{"compound": "Hf2RhIr", "space_group": "Fm-3m", "method": "r2SCAN, with independent particles", "film extinction coefficient at 193 nm": 2.24, "index of refraction of the film at 193 nm": 2.30, "layer thickness d (OD = 3, λ = 193 nm) [nm]": 46}
{"compound": "(110) yttrium titanium tantalate surface", "space_group": "Cm", "method": "r2SCAN", "E_surf [J m-2]": 1.1}
{"compound": "CuPtO3", "space_group": "C2/m", "method": "r2SCAN+U", "magnetic moment per atom [μ_B/atom]": 0.0}
{"compound": "La2IrSi3", "space_group": "P6/mmm", "method": "r2SCAN", "electron-phonon resistivity at 300 K [micro-ohm cm]": 40}
{"compound": "Mg2AgB2", "space_group": "R-3m", "method": "r2SCAN", "r2SCAN square-wire resistivity ρ (w = 8 nm, T = 300 K) [micro-ohm cm]": 19.5}
{"compound": "RhBO3", "space_group": "R-3c", "system": "temperature: 300, mass of: Rh, mass: 27.0", "method": "Boltzmann equation in the hybrid HSE06, with Rh's mass set to 27", "wave-like tunneling fraction of κ_L at 300 K from the HSE06 Boltzmann transport equation with one element's atomic mass altered [%]": 0.70, "4ph share of the total scattering rate of heat-carrying phonons at 300 K (HSE06 phonon BTE, mass substitution on one element) [%]": 4.3, "median mean free path for heat conduction at 300 K from the phonon Boltzmann equation with HSE06 and a modified mass for one element [nm]": 87.6, "HSE06 phonon BTE thermal conductivity in the a direction at 300 K with a modified mass for one atomic species [W m-1 K-1]": 84.41, "lattice thermal conductivity along the b axis at 300 K from the Boltzmann transport equation in HSE06 with the atomic mass of one element changed [W m-1 K-1]": 84.41, "c-axis lattice thermal conductivity κ_l at T = 300 K from Boltzmann transport with the HSE06 hybrid functional and a modified mass for one element [W m-1 K-1]": 85.80}
{"compound": "BeCN2", "space_group": "I-4m2", "method": "r2SCANh", "atomic volume [A^3/atom]": 9}
{"compound": "Tl2HgSnTe4", "space_group": "I-42m", "system": "temperature: 300", "method": "r2SCAN+rVV10", "largest eigenvalue of κ_lat (r2SCAN, phonon BTE, T = 300 K) [W m-1 K-1]": 0.43, "isotope-pure κ_ph at T = 300 K, averaged over directions (BTE, r2SCAN) [W m-1 K-1]": 0.30, "τ_4ph⁻¹/τ_tot⁻¹ for heat-carrying modes (r2SCAN-BTE, T = 300 K) [%]": 29.1, "phonon MFP at 50% of cumulative κ_L at 300 K from the Boltzmann transport equation with r2SCAN [nm]": 7.3, "κ_L along a at 300 K (BTE, r2SCAN) [W m-1 K-1]": 0.24, "b-axis lattice thermal conductivity at 300 K from the Boltzmann transport equation with r2SCAN [W m-1 K-1]": 0.24}